First-principles data

Ba-site-substituted BaTiO3 in the perovskite structure (7 Ca per 8 f.u.), stress-free crystal modeled by one SQS with Pm symmetry, pseudocubic lattice constants a ≤ b ≤ c
functional: r2SCAN+rVV10
remark: not checked against measurements; the perovskite cell's tilts and polarity may come from its cation order
maximum deviation from 90° of the angles between lattice vectors: 0.2 °

first intermediate in the aqueous cleavage of the Ge-H bond of GeH3-H by OH⁻ with N(CH3)4⁺, 3 further explicit waters, etchant at 1 mol/L, its parts already together, associative path; at this point: adduct
functional: B3LYP-D4/C-PCM
Ge(central)–H(leaving) bond length: 1.656 Å
new Ge–O bond length: 2.210 Å
angle of the new bond relative to the bond to the leaving group: 177 °